N₄Ru₂TiV (P3m1, No. 156) | PBEsol | formation enthalpy: -0.45 eV atom⁻¹
Ag₃Cl₂S (Immm, No. 71) | r2SCAN+rVV10 | N(E) within ~0.2 eV of EF: 0.364 states/eV per atom